crystal  symmetry  system  functional  remark  result
Nb3Te2Se4  P1  -  HSE06+D3(BJ)  -  volume 21.7 A^3/atom
CrRu3  #187  (11-20) surface, t_film = 4.0 Å  HSE06 hybrid DFT  -  computed bandgap 0.00 eV
SnHg3Se4  Pmn21  (010) surface, 15.0 Å film  r²SCAN+D3(BJ)+SOC  doubtful: it includes the strain energy of another functional's geometry  surface energy per unit area 0.17 J m⁻²
Y3Pd2Ga3Ge  #189  -  HSE06 hybrid DFT  doubtful: it includes the strain energy of another functional's geometry  formation energy per atom -0.91 eV/atom
B3N2As  #156  neutral N_i, 48-atom cell, μi = μi(pure element)  HSE06 hybrid DFT  doubtful: it includes the strain energy of another functional's geometry  formation energy E_f 2.05 eV
rock-salt InP  Fm-3m  Sc substituting for In, 1 in 16  SCAN+rVV10  doubtful: it includes the strain energy of another functional's geometry  ΔE_sub -2.60 eV
Ca4CoNiO6  #12  -  BEEF-vdW  -  DOS within ~0.4 eV of EF 0.340 states/eV per atom; spin polarisation near the Fermi level -57.63 %; maximum local spin moment 1.122 μB
BePbZn6S8  Cm  neutral Zn vacancy (site 2 of 6), 32-atom cell  GGA-PBEsol  -  computed largest spacing between adjacent energy levels near the Fermi level 0.614 eV; computed occupied-unoccupied gap 0.000 eV